Simulation summary

compound & symmetry & method & calculated band gap E_g [eV] \\
\hline
Rb2WBr2F4 & I4/mmm & hybrid DFT (HSE06) & 2.50 \\